Compound & Space group & System & Theory & Result \\
\hline
orthorhombic Lu$_3$Ru$_2$Ge$_3$ & Cmcm, orthorhombic & Ru-99 Mossbauer data & r²SCAN & Ru IS vs. Ru metal -0.37 mm/s; Ru quadrupole interaction eQV_zz -0.47 mm/s; V$_{zz}$ at the Ru nucleus -6.06 ×10²¹ V/m²; quadrupole asymmetry parameter for ruthenium 0.54 \\
Na3RuCl7 & Cm, No. 8 & Ru-99 Moessbauer spectrometry & r2SCAN+rVV10 & Ru IS vs. Ru metal -0.39 mm/s; Ru quadrupole interaction eQV_zz 1.54 mm/s; V$_{zz}$ at the Ru nucleus 19.9 ×10²¹ V/m²; quadrupole asymmetry parameter for ruthenium 0.23 \\
tetragonal SrRuIrSi$_2$ & I$\bar{4}$m2, tetragonal & Ru-99 Mossbauer data & r²SCAN & Ru IS vs. Ru metal -0.38 mm/s; Ru quadrupole interaction eQV_zz 0.25 mm/s; V$_{zz}$ at the Ru nucleus 3.24 ×10²¹ V/m²; quadrupole asymmetry parameter for ruthenium 0.00 \\
triclinic La$_4$Co$_3$RuO$_{12}$ & P$\bar{1}$, triclinic & Ru-99 Mossbauer data & r²SCAN & Ru IS vs. Ru metal -0.02 mm/s; Ru quadrupole interaction eQV_zz 0.06 mm/s; V$_{zz}$ at the Ru nucleus 0.77 ×10²¹ V/m²; quadrupole asymmetry parameter for ruthenium 0.36 \\
tetragonal ZrRuGa$_5$ & P4/mmm, tetragonal & Ru-99 Mossbauer data & r²SCAN & Ru IS vs. Ru metal -0.39 mm/s; Ru quadrupole interaction eQV_zz 0.10 mm/s; V$_{zz}$ at the Ru nucleus 1.29 ×10²¹ V/m²; quadrupole asymmetry parameter for ruthenium 0.00 \\
cubic Ba$_2$SrRuO$_6$ & Fm$\bar{3}$m, cubic & Ru-99 Mossbauer data & r²SCAN & Ru IS vs. Ru metal 0.38 mm/s; Ru quadrupole interaction eQV_zz 0.00 mm/s \\
monoclinic Ca$_2$CuRuO$_6$ & C2, monoclinic & Ru-99 Mossbauer data & r²SCAN & Ru IS vs. Ru metal 0.14 mm/s; Ru quadrupole interaction eQV_zz 0.21 mm/s; V$_{zz}$ at the Ru nucleus 2.73 ×10²¹ V/m²; quadrupole asymmetry parameter for ruthenium 0.16 \\
CeRuB2 & Pnma, No. 62 & Ru-99 Moessbauer spectrometry & r²SCAN & Ru IS vs. Ru metal -0.20 mm/s; Ru quadrupole interaction eQV_zz 0.65 mm/s; V$_{zz}$ at the Ru nucleus 8.39 ×10²¹ V/m²; quadrupole asymmetry parameter for ruthenium 0.42 \\
SrRuO3 & P63/mmc & 99Ru Mössbauer spectrum & r²SCAN & Ru IS vs. Ru metal -0.24 mm/s; Ru quadrupole interaction eQV_zz 0.59 mm/s; V$_{zz}$ at the Ru nucleus 7.57 ×10²¹ V/m²; quadrupole asymmetry parameter for ruthenium 0.00 \\
monoclinic RbPdRu$_2$O$_8$ & C2/m, monoclinic & Ru-99 Mossbauer data & r²SCAN & Ru IS vs. Ru metal 0.46 mm/s; Ru quadrupole interaction eQV_zz 0.42 mm/s; V$_{zz}$ at the Ru nucleus 5.47 ×10²¹ V/m²; quadrupole asymmetry parameter for ruthenium 0.51 \\
monoclinic La$_2$RuAuIn & P2$_1$/m, monoclinic & Ru-99 Mossbauer data & r²SCAN & Ru IS vs. Ru metal -0.01 mm/s; Ru quadrupole interaction eQV_zz -1.23 mm/s; V$_{zz}$ at the Ru nucleus -15.9 ×10²¹ V/m²; quadrupole asymmetry parameter for ruthenium 0.17 \\
TaNb2Ru & F-43m & 99Ru Mössbauer spectrum & r²SCAN & Ru IS vs. Ru metal 0.06 mm/s; Ru quadrupole interaction eQV_zz 0.00 mm/s \\
tetragonal RuZnSn & I4/mmm, tetragonal & Ru-99 Mossbauer data & r²SCAN & Ru IS vs. Ru metal -0.59 mm/s; Ru quadrupole interaction eQV_zz -0.42 mm/s; V$_{zz}$ at the Ru nucleus -5.39 ×10²¹ V/m²; quadrupole asymmetry parameter for ruthenium 0.00 \\
orthorhombic La$_2$RuGe$_3$ & Fmmm, orthorhombic & Ru-99 Mossbauer data & r²SCAN & Ru IS vs. Ru metal -0.30 mm/s; Ru quadrupole interaction eQV_zz 0.83 mm/s; V$_{zz}$ at the Ru nucleus 10.7 ×10²¹ V/m²; quadrupole asymmetry parameter for ruthenium 0.18 \\
orthorhombic YRu$_2$BC & Cmcm, orthorhombic & Ru-99 Mossbauer data & r²SCAN & Ru IS vs. Ru metal -0.04 mm/s; Ru quadrupole interaction eQV_zz -0.28 mm/s; V$_{zz}$ at the Ru nucleus -3.60 ×10²¹ V/m²; quadrupole asymmetry parameter for ruthenium 0.31 \\
triclinic CaRuO$_4$ & P$\bar{1}$, triclinic & Ru-99 Mossbauer data & r²SCAN & Ru IS vs. Ru metal 0.40 mm/s; Ru quadrupole interaction eQV_zz 0.76 mm/s; V$_{zz}$ at the Ru nucleus 9.86 ×10²¹ V/m²; quadrupole asymmetry parameter for ruthenium 0.84 \\
cubic TiRuRhSn & F$\bar{4}$3m, cubic & Ru-99 Mossbauer data & r²SCAN & Ru IS vs. Ru metal -0.48 mm/s; Ru quadrupole interaction eQV_zz 0.00 mm/s \\
tetragonal ThRuAsN & P4/nmm, tetragonal & Ru-99 Mossbauer data & r²SCAN & Ru IS vs. Ru metal -0.50 mm/s; Ru quadrupole interaction eQV_zz 0.34 mm/s; V$_{zz}$ at the Ru nucleus 4.38 ×10²¹ V/m²; quadrupole asymmetry parameter for ruthenium 0.00 \\
rhombohedral Sc$_4$Ru$_2$GaSn & R$\bar{3}$m, rhombohedral & Ru-99 Mossbauer data & r²SCAN & Ru IS vs. Ru metal -0.08 mm/s; Ru quadrupole interaction eQV_zz -0.02 mm/s; V$_{zz}$ at the Ru nucleus -0.28 ×10²¹ V/m²; quadrupole asymmetry parameter for ruthenium 0.00 \\
Mg3Ru3Ga2B & P-62m & 99Ru Mössbauer spectrum & r²SCAN & Ru IS vs. Ru metal -0.43 mm/s; Ru quadrupole interaction eQV_zz 0.11 mm/s; V$_{zz}$ at the Ru nucleus 1.41 ×10²¹ V/m²; quadrupole asymmetry parameter for ruthenium 0.04 \\
orthorhombic Nb$_3$VRu$_2$ & Cmmm, orthorhombic & Ru-99 Mossbauer data & r²SCAN & Ru IS vs. Ru metal 0.08 mm/s; Ru quadrupole interaction eQV_zz 0.26 mm/s; V$_{zz}$ at the Ru nucleus 3.42 ×10²¹ V/m²; quadrupole asymmetry parameter for ruthenium 0.01 \\
monoclinic La$_8$RuRh$_2$ & C2/m, monoclinic & Ru-99 Mossbauer data & r²SCAN & Ru IS vs. Ru metal 0.29 mm/s; Ru quadrupole interaction eQV_zz -0.46 mm/s; V$_{zz}$ at the Ru nucleus -5.95 ×10²¹ V/m²; quadrupole asymmetry parameter for ruthenium 0.59 \\
monoclinic Sr$_2$CmRuO$_6$ & P2$_1$/c, monoclinic & Ru-99 Mossbauer data & r²SCAN & Ru IS vs. Ru metal 0.01 mm/s; Ru quadrupole interaction eQV_zz 0.05 mm/s; V$_{zz}$ at the Ru nucleus 0.65 ×10²¹ V/m²; quadrupole asymmetry parameter for ruthenium 0.42 \\
rhombohedral AlRuF$_6$ & R$\bar{3}$, rhombohedral & Ru-99 Mossbauer data & r²SCAN & Ru IS vs. Ru metal -0.80 mm/s; Ru quadrupole interaction eQV_zz 1.57 mm/s; V$_{zz}$ at the Ru nucleus 20.3 ×10²¹ V/m²; quadrupole asymmetry parameter for ruthenium 0.00 \\